DFT results

When a (010) slab of magnesium vanadium selenide (MgV₂Se₄) (C2/m) (t_film = 6.8 Å) is calculated with GGA-PBEsol, the ionisation energy is 4.99 eV.
When a (110) slab of InP (indium phosphide) (t_film = 10.4 Å) is calculated with HSE12s, the ionisation energy is 5.63 eV. Measurements on it find an ionisation energy of 5.69 eV ((110) face, photothreshold).
When a (100)-oriented CuIn₂AsSe₂ surface (I-4m2) (t_film = 4.2 Å) is calculated with GGA-PBEsol, the ionisation energy is 4.82 eV.
When a (100) surface slab of SrZnAsF (~8 Å thick, outermost As replaced by Sb) is calculated with vdW-DF2, the ionisation energy is 3.50 eV.
We ran HISS on a (10-10) slab of calcium zinc oxide (CaZnO₂) (P3₁21) (t_film = 15.7 Å) and found that its ionisation energy is 6.06 eV.
When a (11-20)-oriented ordered In₀.₄Al₀.₆P₀.₆Sb₀.₄ surface (R3m) (t_film = 4.2 Å) is calculated with r²SCAN, the ionisation energy is 5.62 eV.
We ran GGA-PBEsol on the (11-20) surface of CsIF6 (R-3) (4.1 Å film) and found that its ionisation energy is 7.41 eV.
When an atomically thin sheet of LaHCl₂ (R3m) (number of layers: 1) is calculated with rVV10, the ionisation energy is 7.71 eV.
We ran HSE on the (100) surface of CdZn2SeTe2 (I-4m2) (4.3 Å film) and found that its ionisation energy is 5.76 eV.
When a (010)-oriented GaAl₂B₂N₅ surface (Imm2) (t_film = 7.1 Å) is calculated with mTASK, the ionisation energy is 3.45 eV.
When a (100) surface slab of BaAl₂S₄ (barium thioaluminate) (roughly 8 angstroms thick, using the ordered phase's crystallographic axes, outermost sulfur atoms replaced by selenium) is calculated with GGA-PBEsol, the ionisation energy is 6.13 eV.
We ran LDA on a sheet of SnZnSSe (remark: doubtful) and found that its ionisation energy is 5.88 eV.
We ran GGA-PBEsol on a (10-10) slab of cesium indium bromide (CsInBr₃) (R-3) (t_film = 9.4 Å) and found that its ionisation energy is 5.51 eV.
We ran r2SCAN+rVV10 on a (111)-oriented vacancy-ordered double perovskite rubidium hexachlorozirconate surface (Fm-3m) (t_film = 11.7 Å) and found that its ionisation energy is 7.22 eV.
When a (11-20)-oriented Ga₃BN₂P₂ surface (P3m1) (t_film = 5.0 Å) is calculated with GGA-PBEsol, the ionisation energy is 5.41 eV.
When a (110)-oriented wolframite-type magnesium molybdate surface (P2/c) (t_film = 7.2 Å) is calculated with r²SCAN, the ionisation energy is 7.74 eV.